{"formula": "the gas-phase insertion RuCl4 + SiCl2 → Ru(SiCl3)Cl3", "xc": "CCSD(T)//ωB97X-D3(BJ)", "remark": "the same calculation in ωB97M-V missed its lab check on transition metals' reaction enthalpies; a ground state's spin is unsure", "reaction enthalpy at 298 K [kJ/mol]": -294.8}
{"formula": "gas-phase formation of ScBr₂Cl and TiBrCl₃ from ScBr₃ and TiCl₄ via ligand exchange", "xc": "r²SCAN-D4//ωB97X-D3(BJ)", "remark": "not checked against measurements", "reaction enthalpy at 298 K [kJ/mol]": 0.4}
{"formula": "oxidative addition step from Ru(dmbd)(CO)₂ and H₂S to RuH(dmbd)(SH)(CO)₂ (gas phase)", "case": "dmbd: 2,3-dimethylbutadiene", "xc": "r²SCAN-D4//ωB97X-D3(BJ)", "remark": "the same calculation in ωB97M-V missed its lab check on transition metals' reaction enthalpies; a species has a lower, rearranged form; the path may end in a higher isomer of the product", "reaction enthalpy at 298 K [kJ/mol]": -77.3}
{"formula": "gas-phase reaction of WBr₅ with HN(CH₃)₂ to form W(N(CH₃)₂)Br₄ by proton transfer and HBr elimination", "xc": "r²SCAN-D4//ωB97X-D3(BJ)", "remark": "the same calculation in ωB97M-V missed its lab check on transition metals' reaction enthalpies; strong spin-orbit coupling is left out", "reaction enthalpy at 298 K [kJ/mol]": -27.5}
{"formula": "gas-phase abstraction reaction of WO₂Cl₂ with GeH₃ to give WO₂Cl and GeH₃Cl", "xc": "PW6B95-D3(BJ)//ωB97X-D3(BJ)", "remark": "the same calculation in ωB97M-V missed its lab check on transition metals' reaction enthalpies; strong spin-orbit coupling is left out", "reaction enthalpy at 298 K [kJ/mol]": 36.5}
{"formula": "gas-phase formation of BBr₂Cl and SiBrCl₃ from BBr₃ and SiCl₄ via ligand exchange", "xc": "PW6B95-D3(BJ)//ωB97X-D3(BJ)", "remark": "not checked against measurements", "reaction enthalpy at 298 K [kJ/mol]": -4.6}
{"formula": "gas-phase conversion of RhClF₂ to RhF₃ via protonolysis by HF with release of HCl", "xc": "ωB97M-V//ωB97X-D3(BJ)", "remark": "this method missed its lab check on transition metals' reaction enthalpies", "reaction enthalpy at 298 K [kJ/mol]": 80.7, "Gibbs energy of reaction at 100 °C and 1 bar [kJ/mol]": 78.5, "Gibbs energy of reaction at 200 °C and 1 bar [kJ/mol]": 78.1, "Gibbs energy of reaction at 300 °C and 1 bar [kJ/mol]": 77.8, "Gibbs energy of reaction at 400 °C and 1 bar [kJ/mol]": 77.5}
{"formula": "the gas-phase protolysis Ir(OH)2F4 + H2O → Ir(OH)3F3 + HF", "xc": "r²SCAN-D4//ωB97X-D3(BJ)", "remark": "the same calculation in ωB97M-V missed its lab check on transition metals' reaction enthalpies; strong spin-orbit coupling is left out", "reaction enthalpy at 298 K [kJ/mol]": -16.6}